Compound & Space group & experiment & Functional & Formation energy [eV per atom] \\
\hline
titanium aluminide & I41/amd & TiAl (P4/mmm): formation enthalpy -75 kJ/mol, or -0.389 eV/atom (298 K) & DFT-PBEsol & -0.38 \\